{"formula": "monoclinic GdMo5O8", "sg": "No. 14", "xc": "HSE06", "theoretical Eg^dir [eV]": 0.49}
{"formula": "monoclinic Na3AlTe3", "sg": "No. 14", "xc": "HSE06", "theoretical Eg^dir [eV]": 3.00, "theoretical Eg^SOC [eV]": 2.79}